We ran r²SCAN+rVV10 on the etch step (*O)3Si(OCH3) + H2O(g) → (*O)3Si(OH) + CH3OH(g) (H2O replacing OCH3) on α-cristobalite SiO2(101) with 4.9 OCH3 per nm² (1.63 nm² cell) (remark: not checked against measurements) and found that its adsorption energy before reaction (negative if bound) is -0.48 eV, its reaction energy (from the separated reactants to the separated products) is 0.13 eV, its reaction energy (from the separated reactants to the separated products, at the best site found) is 0.06 eV, its reaction energy (from the separated reactants to the adsorbed products, before desorption) is -0.28 eV and its desorption energy of the gaseous product is 0.41 eV.